DFT results

Mn3HgS3Te (Pmm2) / optB86b-vdW (remark: not the ground state) / magnetization M: 1.86 μB/atom